Simulation summary

| compound | space group | case | theory | remark | result |
|---|---|---|---|---|---|
| clean (101) face of TiO2 in the anatase structure | - | surface Ti atom (bonded to 5 O, and to Cl of the adsorbate; 0.7 Å below the adsorbate-free surface's top heavy atom; one of 2 alike) beside intact adsorbed TaCl5, coverage 0.86 per nm² | PBEsol ΔSCF on r2SCAN+rVV10 geometries | its lab check passed, but had no case like this; its calibration, in a metal, may not carry over; less sure, as electrons probably drifted into a level that the hole pulls down; less sure for a transition metal in a compound | Ti 2p3/2 binding energy (referenced to the vacuum level of the adsorbate-free surface, calibrated to one measured line) 462.87 eV |
| boron monophosphide (BP) | No. 216 | in tension along [100], other stresses relaxed | r²SCAN | - | minimum phonon frequency over q-points commensurate with a small supercell at a tensile strain of 20% (excluding acoustic modes at Γ, imaginary given as negative) 6.99 THz; minimum phonon frequency over q-points commensurate with a small supercell at a tensile strain of 27.5% (excluding acoustic modes at Γ, imaginary given as negative) 4.67 THz |